Pd/Al(111) (single adatom, B step, triangular microfacet) was studied in transition-state theory on RPBE with r2SCAN+rVV10's prefactor (remark: the same calculation in r2SCAN+rVV10 missed its lab check on barriers; the adatom is metastable, as it's lower once it enters or rearranges the surface; only a scale, as the barrier is under 3 kT), where its rate per path of hopping on the terrace (25 °C) equals 2.5e+11 s⁻¹, its rate per path of hopping on the terrace (100 °C) equals 3.7e+11 s⁻¹, its rate per path of hopping on the terrace (250 °C) equals 5.9e+11 s⁻¹ and its rate per path of hopping on the terrace (400 °C) equals 7.6e+11 s⁻¹.
Within r2SCAN+rVV10 on r2SCAN geometries, the recoil ejection of MgF4 from the surface of clean MgO(100) after replacing O with 2 F at 5.7 nm⁻² (outward normal recoil on the MgF4 moiety as a whole, bridging ligands shared with neighbours included, surface coordination 1 Mg-O/8 F-Mg, Mg 0.16 Å down from the highest atom, 1.41 nm² surface cell, 0 K) (remark: not checked against measurements) is found to have a frozen-atom removal energy (to take neutral MgF4 far away with every atom frozen) of 17.95 eV.
An In–Bi defect pair (In_Ge–Bi_Ge) in diamond-cubic Ge in Fd-3m (0 charge state, lattice parameters fixed at experimental values) was studied in r2SCAN, where its Bader charge of Ge (mean over 3 atoms 3.1 Å from the defect's centre) equals -0.13 e, its Bader charge of Ge (mean over 3 atoms 3.4 Å from the defect's centre) equals -0.02 e, its Bader charge of Ge (mean over 5 atoms 4.3 Å from the defect's centre) equals 0.00 e and its Bader charge of Ge (mean over 3 atoms 5.0 Å from the defect's centre) equals 0.00 e.
The reaction CH3* + H* → CH4(g) (recombinative desorption) at two bonded surface atoms (Ga-CH3 and As-H) on (110)-oriented GaAs with an otherwise clean surface and −1.5% in-plane biaxial strain (1.31 nm² surface cell) was studied in r2SCAN+rVV10 (remark: this method missed its lab check on barriers; a higher saddle may lie on the way), where its activation barrier equals 1.52 eV and its reverse barrier (from the adsorbed products) equals 1.88 eV.
the reaction Cu(dmap)2(g) + 3 AlH(CH3)2(g) → CuAl(s) + 2 Al(CH3)3(g) + 2 Hdmap(g) + 1/2 H2(g) (Hdmap: 1-dimethylamino-2-propanol, dmap: 1-dimethylamino-2-propoxide) was studied in ωB97M(2) with measured sublimation enthalpies and rev-vdW-DF2's formation energy of the solid (remark: the same calculation in ωB97M-V missed its lab check), where its reaction enthalpy at 298 K equals -2.85 eV.
A Ni interstitial defect in cubic Y2O3 in Ia-3 (best-case growth conditions for incorporation, μ_Ni = 0 eV with the elemental standard state as zero) was studied in r2SCAN with HSE06 band edges (remark: a lower state may be missing; an unsure finite-size correction; not checked against measurements), where its formation energy with Fermi level at valence band top (charge +4) equals -4.00 eV.
Within HISS + transition-state theory with a kT/h prefactor, a Si dangling bond back-bonded to two O and one Ge near the SiO2/Ge(001) interface (1.1 Å into the amorphous SiO2 from interface 2, total charge 0, reaction: Si• + HCl → Si-Cl + H) (remark: one path at one site in one model; the products have a lower arrangement; not checked against measurements) is found to have a log10 of the zero-point-corrected reverse rate per second (at 125 °C) of 9.0 and a log10 of the zero-point-corrected reverse rate per second (at 400 °C) of 10.8.
Within r2SCAN+rVV10, the band of the bend of OH bonded to Si (mixed with the Si-O stretch of OH bonded to Si; motion of the slab's own bonds; 3 modes per cell) at the reacting site after the step O-H* + HfBr4 → O-HfBr3* + HBr on alpha-cristobalite SiO2 (101) surface carrying 4.9 × 10¹⁴ single silanols/cm² (cell area 1.6 nm²) (remark: not checked against measurements; the product may have lower forms; less sure, as it couples to atoms that were held) is found to have an infrared intensity (per cell, field normal to the surface) of 160 km/mol.
Within rev-vdW-DF2, the band of the rock of CH3 bonded to C (mixed with the C-C stretch of CH3 bonded to C; the 3rd highest in wavenumber of 3 such; 2 modes per cell) at the reacting site after the step AlMe2(OiPr) → AlMe(OiPr)* + Me* on clean Mo(110) surface (cell area 1.1 nm²) (remark: such values missed their lab check in r2SCAN+rVV10; the product may have lower forms) is found to have a harmonic wavenumber (intensity-weighted mean) of 888 cm-1.
Within HISS, an O vacancy plus H close to the interface between orthorhombic-phase Hf0.5Zr0.5O2(100) and amorphous SiO2 (orthorhombic Hf0.5Zr0.5O2 side, distance to interface 1 = 0.7 Å) (remark: one site in one model; the defect moves or rebonds away from this site; the passivant doesn't stay bonded at the defect; includes a wider rearrangement of the stack; its depth differs with its charge; not checked against measurements) is found to have a binding energy (positive if bound) relative to a free H atom (Fermi level at mid-gap of orthorhombic Hf0.5Zr0.5O2) of 3.07 eV.
Within r2SCAN with a full core hole, an O atom (neighbours Zn at 1.94 Å (which has 4 O), Zn at 1.99 Å (4 O), Zn at 2.00 Å (4 O), Zn at 2.00 Å (4 O)) in amorphous Ga-Zn mixed oxide with a molar Ga-to-Zn ratio of 1:2 (melt-quench model no. 2, without defects, 1 eV smearing, energy calibration from the experimental ZnO peak position) (remark: such values missed their lab check; a learned potential made the glass) is found to have an onset of the O K-edge absorption (where the cross-section reaches 0.25 Mb) of 532.44 eV, a centroid of the O K-edge absorption (over 528 to 548 eV) of 538.48 eV, a peak energy of the O K-edge absorption (1st of 2 peaks) of 535.1 eV and a peak energy of the O K-edge absorption (2nd of 2 peaks) of 544.7 eV.
The etch step CH2F2(g) → CH2F (on 1 O) + F (on 1 W) (CH2F2 breaking its C-F bond) on bare monoclinic WO3(001) (1.08 nm² cell) was studied in transition-state theory on rev-vdW-DF2//r2SCAN+rVV10 (remark: not checked against measurements), where its log10 of the rate of crossing the barrier in s⁻¹ (from the gas at 1 Torr, per free site, 25 °C) equals -14.6, its log10 of the rate of crossing the barrier in s⁻¹ (from the gas at 1 Torr, per free site, 250 °C) equals -8.0, its log10 of the rate of crossing the barrier in s⁻¹ (from the gas at 1 Torr, per free site, 600 °C) equals -4.3, its log10 of the rate constant of crossing the barrier in s⁻¹ (from the adsorbed state, 25 °C) equals -10.4, its log10 of the rate constant of crossing the barrier in s⁻¹ (from the adsorbed state, 250 °C) equals -0.9 and its log10 of the rate constant of crossing the barrier in s⁻¹ (from the adsorbed state, 600 °C) equals 4.1.
Pd on the Ga site in CuAu-ordered GaAlAs2 (ordered alloy) was studied in DD-RSH-CAM, where its distance from the Pd atom to its nearest neighbour, As (charge +1) equals 2.45 Å, its displacement of the Pd atom from the lattice site (charge +1) equals 0.03 Å, its distance from the Pd atom to its nearest neighbour, As (charge 0) equals 2.44 Å, its displacement of the Pd atom from the lattice site (charge 0) equals 0.07 Å, its distance from the Pd atom to its nearest neighbour, As (charge -1) equals 2.46 Å and its displacement of the Pd atom from the lattice site (charge -1) equals 0.07 Å.
Within r2SCAN+rVV10//rev-vdW-DF2, the sublimation reaction 1/2 Mn2(C8H20O4Sb)4(s) = MnC16H40O8Sb2(g) (P-1 molecular crystal with 1 formula unit in the primitive unit cell) (remark: the same calculation in rev-vdW-DF2 missed its lab check on differences between like compounds) is found to have a static sublimation energy (no vibrations) of 221.0 kJ/mol and a sublimation enthalpy at 298 K (estimated as the static energy minus 2RT) of 216.1 kJ/mol.
an isolated silicon atom on freestanding graphene with a one-ring, six-atom nanopore whose 6 rim carbons are replaced by oxygen was studied in HSE06-D3(BJ) on r2SCAN+rVV10 geometries (remark: barely checked against measurements; bonds of the sheet break open), where its energy relative to an adatom on the pristine sheet (at its deepest site) equals -2.24 eV.
an O vacancy near the interface of amorphous SiO2 on single-layer MoS2 (8.0 Å into the amorphous SiO2 from interface 1, total charge +1, reaction: Si-H-Si → Si-Si + H on a nearby anion) was studied in HSE06+D3(BJ) + transition-state theory with a kT/h prefactor (remark: one path at one site in one model; may include a change elsewhere in the stack; the products have a lower arrangement; not checked against measurements), where its log10 of the zero-point-corrected reverse rate per second (at 125 °C) equals -6.3 and its log10 of the zero-point-corrected reverse rate per second (at 400 °C) equals 1.8.
An In atom (bonded to 5 O; 2.56 Å from the defect) at interstitial H (charge -1; as a hydroxyl; nearest metals In at 2.4 Å, In at 2.5 Å, In at 2.6 Å, Zn at 2.6 Å and In at 2.9 Å) in amorphous In-Zn oxide (In:Zn = 2:1) was studied in r2SCAN (remark: such values missed their lab check, which had only other elements; a learned potential made the glass; the structure isn't a minimum in HSE06; it may ionize in a larger cell; metals trap two of the electrons, and in HSE06 such forms are almost never as stable as charge +1; includes a lasting rearrangement of the glass), where its quadrupole coupling C_Q of ¹¹⁵In equals -170 MHz and its field-gradient asymmetry η equals 0.39.
Within HSE06, Sb on the Ga site in beta-Ga2O3 in C2/m (charge +1, spin 1/2, on the Ga site with 6 O at a mean 2.00 Å, about Cs symmetry, nucleus: Ga with 4 O at 1.82 to 1.85 Å, 3.42 Å from the atom with the most spin, mean of 2 alike) (remark: this charge is never the stable one; the isotropic part lacks core polarization) is found to have an isotropic ⁶⁹Ga hyperfine coupling a of 64.4 MHz and an axial ⁶⁹Ga hyperfine coupling b (A∥ = a + 2b) of 2.55 MHz.
the gas-phase dissociative electron attachment e⁻ + AsH(NEt2)2 → As(NEt2)2 + H⁻ was studied in B2GP-PLYP-D3(BJ)//ωB97X-D3(BJ) (remark: not checked against measurements), where its thermochemical threshold energy at 0 K equals 2.23 eV.
Within ωB97M-V/SMD//B3LYP-D4, the aqueous reaction Si(CH3)(OH)2-OSiH3 + H2O (Si–O cleavage, low-k organosilicate cluster model) (no explicit water beyond the model, etchant concentration 1 mol·L⁻¹, associative mechanism) (remark: this method missed its lab check) is found to have a Gibbs energy barrier at 25 °C (largest rise from the reactants or any minimum reached first) of 150.6 kJ/mol and a log10 of the Eyring rate per bond in s⁻¹ (25 °C, in pure water) of -13.6.
adsorbed SiH3N(CH3)2 on the silicon-terminated (111) surface of CoSi2 already bearing 6.3 CH2CHCH2 per square nanometer (surface cell area 1.12 nm²) was studied in rev-vdW-DF2 (remark: the surface itself rearranges; the search may have missed a lower arrangement of the layer), where its longest C-N bond length within the adsorbate equals 1.46 Å, its N-Si bond length within the adsorbate equals 1.73 Å and its longest Si-H bond length within the adsorbate equals 1.51 Å.
Within LAK on r2SCAN geometries, heavily Mg-doped GaAlAs2 (P-4m2) with 3.12% substitution on the Ga sublattice (3.4×10²⁰ cm⁻³) (neutral dopants arranged periodically in an ordered alloy, fixed undoped r2SCAN cell, without spin-orbit interaction) (remark: not checked against measurements) is found to have a Fermi level below the valence band edge (undoped host with as many holes in rigid bands) of 0.120 eV and a density of states at the Fermi level (undoped host with as many holes in rigid bands) of 4.6e+21 per eV per cm³.
Within G0W0@ωB97X-D3(BJ)//ωB97X-D3(BJ), gaseous Re(NH2) (name: amidorhenium) (remark: not checked against measurements) is found to have a binding energy of occupied level 7 (counted from the highest, with levels of like energy grouped) of 13.9 eV, a binding energy of occupied level 8 (counted from the highest, with levels of like energy grouped) of 14.2 eV, a binding energy of occupied level 9 (counted from the highest, with levels of like energy grouped) of 16.7 eV and a binding energy of occupied level 10 (counted from the highest, with levels of like energy grouped) of 26.2 eV.
Within ωB97M-V/C-PCM//B3LYP-D4, the NH3-assisted aqueous hydrolysis of the Si-O bond in Si(OH)2-O of the strained-SiO2 ring model Si(OH)2O(SiH2O) (3 additional explicit water molecules, 1 M etchant, associative mechanism) (remark: this method missed its lab check; the change with temperature is unreliable) is found to have a log10 of the Eyring rate per bond in s⁻¹ (80 °C, 1 mol/L of etchant) of 7.8.
A surface F atom (bonded to Al of the adsorbate; 1.0 Å below the adsorbate-free surface's top heavy atom) beside reacted AlEt3 (split into C4H10AlF (with F from the slab, on F) and C2H5 (on Si)) on F-terminated Si(100)-(2×1) (one F per dimer atom) (surface coverage 0.85 nm⁻²) was studied in PBEsol ΔSCF on r2SCAN+rVV10 geometries (remark: its lab check passed, but had no case like this; other products may be lower), where its core-level F 1s binding energy (from the vacuum level of the adsorbate-free surface, calibrated to one measured line) equals 690.57 eV.
Within r2SCAN, a Zn atom (bonded to 4 O and 1 H; to 4 O without the defect; 1.89 Å from the defect) at an O vacancy with one H 2.1 Å away (charge -1; as H on metal; the missing O was bonded to 1 Ga and 2 Zn; the metals nearest to the vacant site are Ga at 1.5 Å, Zn at 1.6 Å, Zn at 1.9 Å, Ga at 3.3 Å and Zn at 3.4 Å) in amorphous In-Ga-Zn oxide (In:Ga:Zn = 1:1:4) (remark: such values missed their lab check; a learned potential made the glass; it may ionize in a larger cell; metals trap two of the electrons, and in HSE06 such forms are almost never as stable as charge +1) is found to have a quadrupole coupling C_Q of ⁶⁷Zn of 17.7 MHz and a field-gradient asymmetry η of 0.40.
A vacancy–W defect pair (v_Hf–W_Hf) in HfZrO4 (hafnium zirconium oxide) in Pc (polar orthorhombic phase, Hf and Zr in alternate (001) planes, charge -1, spin 1/2, about C1 symmetry, nucleus: O with 1 Hf at 2.12 Å, 1 Zr at 2.15 Å and 1 O at 2.23 Å, with the most spin) was studied in PBEsol on HSE06 geometries (remark: this charge is never the stable one), where its isotropic ¹⁷O hyperfine coupling a equals -25.7 MHz, its axial ¹⁷O hyperfine coupling b (A∥ = a + 2b) equals -105 MHz, its quadrupole coupling eQVzz/h of ¹⁷O equals -11.2 MHz and its net spin on the atom (in its Voronoi cell) equals 0.709 electrons.
Within HSE06 ΔSCF, an N atom (bonded to 1 Ge at 1.92 Å and 3 Ga at 1.96 to 2.02 Å; bonded to the added Ge; 1.5 Å into the GaN from the interface at the Ga face (0001) of GaN) at a Ga dangling bond (backed by three N) with Ge in place of the Ga (charge +1; spin moment 1 μB; 0.9 Å into the GaN from the interface at the Ga face (0001) of GaN) in a stack of Al2SiO5/GaN(0001) (remark: atoms' shifts narrowly missed their lab check; one small model of the interface; the mean of any spin-split line) is found to have a core-level N 1s binding-energy shift (relative to the mean line inside the GaN without the defect) of 1.06 eV.
A H–Al defect pair (H_i–Al_Si) in zircon-type ZrSiO4 (charge +1, spin 1/2, about C1 symmetry, nucleus: Zr with 8 O at 2.06 to 2.32 Å, 2.23 Å from the atom with the most spin) was studied in PBEsol on HSE06 geometries (remark: the isotropic part is numerically unsure by about 3 MHz; the isotropic part lacks core polarization), where its isotropic ⁹¹Zr hyperfine coupling a equals 5.26 MHz.
the gas-phase oxidative addition WCp2 + Cl2 → WCp2Cl2 was studied in transition-state theory with Eckart tunneling on PW6B95-D3(BJ)//ωB97X-D3(BJ) (remark: the same calculation in ωB97M-V missed its lab check on rates; needs a change of spin, so may be far slower; overstated, as the saddle lies below the reactants; may be far slower at low pressure; strong spin-orbit coupling is left out), where its log10 of the rate constant in cm³ molecule⁻¹ s⁻¹ (100 °C, triplet path, high-pressure limit) equals -11.0, its log10 of the rate constant in cm³ molecule⁻¹ s⁻¹ (200 °C, triplet path, high-pressure limit) equals -11.3, its log10 of the rate constant in cm³ molecule⁻¹ s⁻¹ (300 °C, triplet path, high-pressure limit) equals -11.5 and its log10 of the rate constant in cm³ molecule⁻¹ s⁻¹ (400 °C, triplet path, high-pressure limit) equals -11.6.
The reaction Sn-O + NH3 → Sn-NH2 + H-O of one molecule with one Sn-O bond in non-crystalline ZnSnO3 (for a representative 2.04 Å bond between the Sn under attack (bound to 6 O) and the leaving-group O (bound to 2 Sn and 1 Zn, at 127° and 128° to the bond)) was studied in transition-state theory on r2SCAN+rVV10 (remark: not checked against measurements; a learned potential made the glass; other bonds change too; the search is unsure in glasses with a metal; includes the molecule's move from another atom, where it may react more easily; rough, as the saddle's unstable mode wasn't resolved; a higher saddle may lie on the way; no tunnelling or back reaction), where its log10 of the rate constant in s⁻¹ (once the molecule is beside the bond, 400 °C) equals 4.3 and its log10 of the rate constant in s⁻¹ (once the molecule is beside the bond, 900 °C) equals 7.9.
The reaction Ge-Se + NH3 → Ge-NH2 + H-Se of one molecule with one Ge-Se bond in amorphous GeSe (at one 2.5 Å bond picked for a low transition state, with the attacked Ge bonded to 2 Se, and the leaving Se to 2 Ge at an angle of 93° to the bond, with the molecule beside it, before it reacts) was studied in r2SCAN+rVV10 (remark: a learned potential made the glass), where its Bader charge of the attacked Ge equals 0.79 e, its Bader charge of the leaving Se equals -0.62 e, its Bader charge of the molecule's N equals -1.29 e and its Bader charge of the transferred H equals 0.45 e.